Computed values

## orthorhombic TiNiSi
DFT-r2SCAN results
charge-current spin polarization Pj (majority spin positive): 0.00 %
minimum plasma frequency over all directions: 0.88 eV
intraband plasma frequency maximised over crystal directions: 1.23 eV
product of bulk resistivity and electron mean free path: 110.9 10⁻¹⁶ Ω m²
resistivity times electron mean free path along the axis where the product is smallest: 81.3 10⁻¹⁶ Ω m²
product of bulk resistivity and mean free path along the least favourable axis: 138.8 10⁻¹⁶ Ω m²

## MgHf2Al5 (space group Pbam)
DFT-r2SCAN results
charge-current spin polarization Pj (majority spin positive): 0.00 %
minimum plasma frequency over all directions: 4.79 eV
intraband plasma frequency maximised over crystal directions: 5.29 eV
product of bulk resistivity and electron mean free path: 15.6 10⁻¹⁶ Ω m²
resistivity times electron mean free path along the axis where the product is smallest: 15.1 10⁻¹⁶ Ω m²
product of bulk resistivity and mean free path along the least favourable axis: 16.5 10⁻¹⁶ Ω m²

## Y2Cu3 (space group Cmcm)
DFT-r2SCAN results
charge-current spin polarization Pj (majority spin positive): 0.00 %
minimum plasma frequency over all directions: 2.89 eV
intraband plasma frequency maximised over crystal directions: 4.70 eV
product of bulk resistivity and electron mean free path: 15.6 10⁻¹⁶ Ω m²
resistivity times electron mean free path along the axis where the product is smallest: 10.4 10⁻¹⁶ Ω m²
product of bulk resistivity and mean free path along the least favourable axis: 27.4 10⁻¹⁶ Ω m²

## W2CuAl5 (space group P4/mmm)
DFT-r2SCAN results
charge-current spin polarization Pj (majority spin positive): 0.00 %
minimum plasma frequency over all directions: 1.80 eV
intraband plasma frequency maximised over crystal directions: 2.50 eV
product of bulk resistivity and electron mean free path: 60.2 10⁻¹⁶ Ω m²
resistivity times electron mean free path along the axis where the product is smallest: 39.8 10⁻¹⁶ Ω m²
product of bulk resistivity and mean free path along the least favourable axis: 81.0 10⁻¹⁶ Ω m²

## Zr2CuAl5 (space group Pbam)
DFT-r2SCAN results
charge-current spin polarization Pj (majority spin positive): 0.00 %
minimum plasma frequency over all directions: 4.78 eV
intraband plasma frequency maximised over crystal directions: 4.86 eV
product of bulk resistivity and electron mean free path: 17.2 10⁻¹⁶ Ω m²
resistivity times electron mean free path along the axis where the product is smallest: 15.9 10⁻¹⁶ Ω m²
product of bulk resistivity and mean free path along the least favourable axis: 18.4 10⁻¹⁶ Ω m²

## Fe2Ni5Ga (space group Cmmm)
DFT-r2SCAN results
charge-current spin polarization Pj (majority spin positive): 78 %
minimum plasma frequency over all directions: 5.05 eV
intraband plasma frequency maximised over crystal directions: 5.15 eV
product of bulk resistivity and electron mean free path: 11.1 10⁻¹⁶ Ω m²
resistivity times electron mean free path along the axis where the product is smallest: 9.8 10⁻¹⁶ Ω m²
product of bulk resistivity and mean free path along the least favourable axis: 12.2 10⁻¹⁶ Ω m²

## HoRh (space group Pm-3m)
DFT-r2SCAN results
charge-current spin polarization Pj (majority spin positive): 0.00 %
minimum plasma frequency over all directions: 4.60 eV
intraband plasma frequency maximised over crystal directions: 4.60 eV
product of bulk resistivity and electron mean free path: 14.9 10⁻¹⁶ Ω m²
resistivity times electron mean free path along the axis where the product is smallest: 14.9 10⁻¹⁶ Ω m²
product of bulk resistivity and mean free path along the least favourable axis: 14.9 10⁻¹⁶ Ω m²

## SrRhBi (space group P21/c)
DFT-r2SCAN results
charge-current spin polarization Pj (majority spin positive): 0.00 %
minimum plasma frequency over all directions: 1.47 eV
intraband plasma frequency maximised over crystal directions: 2.27 eV
product of bulk resistivity and electron mean free path: 54.7 10⁻¹⁶ Ω m²
resistivity times electron mean free path along the axis where the product is smallest: 40.6 10⁻¹⁶ Ω m²
product of bulk resistivity and mean free path along the least favourable axis: 92.3 10⁻¹⁶ Ω m²

## Fe3Ni8 (space group C2/m)
DFT-r2SCAN results
charge-current spin polarization Pj (majority spin positive): 82 %
minimum plasma frequency over all directions: 5.68 eV
intraband plasma frequency maximised over crystal directions: 5.86 eV
product of bulk resistivity and electron mean free path: 10.0 10⁻¹⁶ Ω m²
resistivity times electron mean free path along the axis where the product is smallest: 9.4 10⁻¹⁶ Ω m²
product of bulk resistivity and mean free path along the least favourable axis: 10.7 10⁻¹⁶ Ω m²

## MnAl6 (space group Cmcm)
DFT-r2SCAN results
charge-current spin polarization Pj (majority spin positive): 0.00 %
minimum plasma frequency over all directions: 2.78 eV
intraband plasma frequency maximised over crystal directions: 3.52 eV
product of bulk resistivity and electron mean free path: 24.3 10⁻¹⁶ Ω m²
resistivity times electron mean free path along the axis where the product is smallest: 19.9 10⁻¹⁶ Ω m²
product of bulk resistivity and mean free path along the least favourable axis: 28.4 10⁻¹⁶ Ω m²

## Ho2Rh3Ga (space group P-3m1)
DFT-r2SCAN results
charge-current spin polarization Pj (majority spin positive): 0.00 %
minimum plasma frequency over all directions: 2.91 eV
intraband plasma frequency maximised over crystal directions: 3.11 eV
product of bulk resistivity and electron mean free path: 29.1 10⁻¹⁶ Ω m²
resistivity times electron mean free path along the axis where the product is smallest: 27.8 10⁻¹⁶ Ω m²
product of bulk resistivity and mean free path along the least favourable axis: 29.7 10⁻¹⁶ Ω m²

## Heusler Co2FeGa
DFT-r2SCAN results
charge-current spin polarization Pj (majority spin positive): 92 %
minimum plasma frequency over all directions: 5.96 eV
intraband plasma frequency maximised over crystal directions: 5.96 eV
product of bulk resistivity and electron mean free path: 11.1 10⁻¹⁶ Ω m²
resistivity times electron mean free path along the axis where the product is smallest: 11.1 10⁻¹⁶ Ω m²
product of bulk resistivity and mean free path along the least favourable axis: 11.1 10⁻¹⁶ Ω m²

## VNi15Al4 (space group P4/mmm)
DFT-r2SCAN results
charge-current spin polarization Pj (majority spin positive): 22 %
minimum plasma frequency over all directions: 1.66 eV
intraband plasma frequency maximised over crystal directions: 2.75 eV
product of bulk resistivity and electron mean free path: 23.0 10⁻¹⁶ Ω m²
resistivity times electron mean free path along the axis where the product is smallest: 18.0 10⁻¹⁶ Ω m²
product of bulk resistivity and mean free path along the least favourable axis: 50.9 10⁻¹⁶ Ω m²

## Sm2Rh2Cu (space group Immm)
r²SCAN+rVV10 results
charge-current spin polarization Pj (majority spin positive): 0.00 %
rms electron velocity at the Fermi level: 4.75 10⁵ m/s
minimum plasma frequency over all directions: 3.57 eV
product of bulk resistivity and electron mean free path: 15.1 10⁻¹⁶ Ω m²
resistivity times electron mean free path along the axis where the product is smallest: 11.7 10⁻¹⁶ Ω m²
product of bulk resistivity and mean free path along the least favourable axis: 20.0 10⁻¹⁶ Ω m²

## La3MgAl2 (space group P-3m1)
DFT-r2SCAN results
charge-current spin polarization Pj (majority spin positive): 0.00 %
minimum plasma frequency over all directions: 1.79 eV
intraband plasma frequency maximised over crystal directions: 2.05 eV
product of bulk resistivity and electron mean free path: 38.5 10⁻¹⁶ Ω m²
resistivity times electron mean free path along the axis where the product is smallest: 37.5 10⁻¹⁶ Ω m²
product of bulk resistivity and mean free path along the least favourable axis: 40.7 10⁻¹⁶ Ω m²

## Ni4Cu3Si (space group I4/mmm)
DFT-r2SCAN results
charge-current spin polarization Pj (majority spin positive): 0.00 %
minimum plasma frequency over all directions: 4.79 eV
intraband plasma frequency maximised over crystal directions: 6.43 eV
product of bulk resistivity and electron mean free path: 9.7 10⁻¹⁶ Ω m²
resistivity times electron mean free path along the axis where the product is smallest: 6.9 10⁻¹⁶ Ω m²
product of bulk resistivity and mean free path along the least favourable axis: 12.1 10⁻¹⁶ Ω m²

## Rh2MnSb (space group I4/mmm)
DFT-r2SCAN results
charge-current spin polarization Pj (majority spin positive): 29 %
minimum plasma frequency over all directions: 4.09 eV
intraband plasma frequency maximised over crystal directions: 7.47 eV
product of bulk resistivity and electron mean free path: 12.8 10⁻¹⁶ Ω m²
resistivity times electron mean free path along the axis where the product is smallest: 6.7 10⁻¹⁶ Ω m²
product of bulk resistivity and mean free path along the least favourable axis: 23.8 10⁻¹⁶ Ω m²

## Sc2Rh5Sb (space group Pbam)
DFT-r2SCAN results
charge-current spin polarization Pj (majority spin positive): 0.00 %
minimum plasma frequency over all directions: 2.50 eV
intraband plasma frequency maximised over crystal directions: 3.39 eV
product of bulk resistivity and electron mean free path: 19.1 10⁻¹⁶ Ω m²
resistivity times electron mean free path along the axis where the product is smallest: 15.4 10⁻¹⁶ Ω m²
product of bulk resistivity and mean free path along the least favourable axis: 25.6 10⁻¹⁶ Ω m²

## Hf5Al3 (space group P63/mcm)
DFT-r2SCAN results
charge-current spin polarization Pj (majority spin positive): -5 %
minimum plasma frequency over all directions: 2.31 eV
intraband plasma frequency maximised over crystal directions: 2.63 eV
product of bulk resistivity and electron mean free path: 21.2 10⁻¹⁶ Ω m²
resistivity times electron mean free path along the axis where the product is smallest: 17.2 10⁻¹⁶ Ω m²
product of bulk resistivity and mean free path along the least favourable axis: 24.1 10⁻¹⁶ Ω m²